Computed values

r2SCAN+rVV10 gives Co adatom on free-standing N-doped monovacancy graphene, with the 3 atoms around the C vacancy replaced by N (remark: this method missed its lab check) a binding energy (at its deepest site, against the free atom, positive if bound) of 4.88 eV, an energy relative to the free atom (at the transition state for passing through) of -3.24 eV, an energy relative to bulk Co (at its deepest site) of 0.01 eV, an energy relative to bulk Co (at the transition state for passing through) of 1.65 eV, an energy relative to an adatom on the pristine sheet (at its deepest site) of -4.06 eV and an energy relative to an adatom on the pristine sheet (at the transition state for passing through) of -2.42 eV.

rev-vdW-DF2 on r2SCAN+rVV10 geometries gives one W atom on free-standing monolayer 1H-WSe2 with a vacancy of one W and three of its Se neighbours (cut from the upper face) (remark: the same calculation in r2SCAN+rVV10 missed its lab check) a binding energy (at its deepest site, against the free atom, positive if bound) of 9.19 eV, an energy relative to the free atom (at the transition state for passing through) of -7.73 eV, an energy relative to an adatom on the pristine sheet (at its deepest site) of -7.87 eV and an energy relative to an adatom on the pristine sheet (at the transition state for passing through) of -6.41 eV.

HSE06+rVV10 on r2SCAN+rVV10 geometries predicts that one Ga atom on a free-standing pristine WS₂ monolayer with the trigonal prismatic 1H structure (remark: the same calculation in r2SCAN+rVV10 missed its lab check) has a binding energy (at its deepest site, against the free atom, positive if bound) of 1.00 eV and an energy relative to the free atom (at the transition state for passing through) of 4.55 eV.

HSE06+rVV10 on r2SCAN+rVV10 geometries predicts that a single Ti atom on free-standing 1L 1H-MoS₂ with one S vacancy in the upper face at ε = +6% (biaxial tension) (remark: the same calculation in r2SCAN+rVV10 missed its lab check) has a binding energy (at its deepest site, against the free atom, positive if bound) of 5.16 eV, an energy relative to the free atom (at the transition state for passing through) of -4.57 eV, an energy relative to an adatom on the pristine sheet (at its deepest site) of -1.42 eV and an energy relative to an adatom on the pristine sheet (at the transition state for passing through) of -0.83 eV.

HSE06+rVV10 on r2SCAN+rVV10 geometries predicts that one Ni atom on free-standing monolayer 1H-MoS2 with two S vacancies, one in each face and as close as they can be, at 4% biaxial tension (remark: the same calculation in r2SCAN+rVV10 missed its lab check) has a binding energy (at its deepest site, against the free atom, positive if bound) of 3.70 eV, an energy relative to the free atom (at the transition state for passing through) of -3.39 eV, an energy relative to an adatom on the pristine sheet (at its deepest site) of -1.25 eV and an energy relative to an adatom on the pristine sheet (at the transition state for passing through) of -0.93 eV.

RPBE on rescaled r2SCAN geometries predicts that the B-O interstitial pair in copper (Cu) (space group Fm-3m, #225) (pair at 4.26 Å in a cell of 108 lattice sites, no bridging host atoms, 6 Cu in the first shell of B, 6 in that of O) (remark: not checked against measurements; the lone B has another site of nearly the same energy; may not be converged with the k-mesh) has a binding energy (positive if they attract) of 0.039 eV.

RPBE on r2SCAN+rVV10 geometries gives lone In atom on a substrate-free pristine GaS single layer (remark: the same calculation in r2SCAN+rVV10 missed its lab check) a binding energy (at its deepest site, against the free atom, positive if bound) of 0.41 eV and an energy relative to the free atom (at the transition state for passing through) of 3.19 eV.

r2SCAN+rVV10 predicts that one cadmium atom on a free-standing, defect-free graphene sheet (remark: this method missed its lab check) has a binding energy (at its deepest site, against the free atom, positive if bound) of 0.18 eV, an energy relative to the free atom (at the transition state for passing through) of 12.68 eV, an energy relative to bulk Cd (at its deepest site) of 1.15 eV and an energy relative to bulk Cd (at the transition state for passing through) of 14.01 eV.

PBEsol on rescaled r2SCAN geometries gives the O-O pair (interstitial O) in Rh (space group Fm-3m) (108-site supercell, 3.21 Å apart, sharing no host neighbours, each O beside 4 Rh) (remark: not checked against measurements; the interaction reaches far, so further shells and periodic images may matter) a binding energy (positive if they attract) of 0.294 eV.

RPBE on r2SCAN+rVV10 geometries gives one niobium atom on a free-standing, defect-free graphene sheet (remark: the same calculation in r2SCAN+rVV10 missed its lab check) a binding energy (at its deepest site, against the free atom, positive if bound) of 0.73 eV and an energy relative to the free atom (at the transition state for passing through) of 5.43 eV.

HSE06+rVV10 on r2SCAN+rVV10 geometries predicts that one Ni atom on defect-free freestanding single-layer 1T-HfSe₂ (remark: the same calculation in r2SCAN+rVV10 missed its lab check) has a binding energy (at its deepest site, against the free atom, positive if bound) of 3.18 eV.

HSE06+rVV10 on r2SCAN+rVV10 geometries predicts that one Cu atom on free-standing graphene with a single C vacancy whose 3 rim atoms are replaced by N (remark: the same calculation in r2SCAN+rVV10 missed its lab check) has a binding energy (at its deepest site, against the free atom, positive if bound) of 3.37 eV, an energy relative to the free atom (at the transition state for passing through) of -2.10 eV, an energy relative to an adatom on the pristine sheet (at its deepest site) of -3.12 eV and an energy relative to an adatom on the pristine sheet (at the transition state for passing through) of -1.85 eV.